DFT results

Within transition-state theory on optB88-vdW//r²SCAN+rVV10, the reaction [C4H9S]* + InMe3 → Me* + [C4H9S]InMe2 (InMe3 = trimethylindium) at a full inhibitor layer of butanethiol (bound by BuSH + OH* → C4H9S* + H2O; 3.3 per nm²), less one molecule per cell, on a-HfO2 with a surface OH coverage of 6.7 per nm² (10 Pa gas pressure, 1.19 nm² cell) (remark: not checked against measurements; no saddle was found; one patch of a glass that a learned potential made; the products lie above the transition state; with estimated vibrations) is found to have a log10 of the net turnover frequency in s⁻¹ at 150 °C, neglecting competing reactions of -15.5, a log10 of the net turnover frequency in s⁻¹ at 250 °C, neglecting competing reactions of -11.5 and a log10 of the net turnover frequency in s⁻¹ at 350 °C, neglecting competing reactions of -8.7.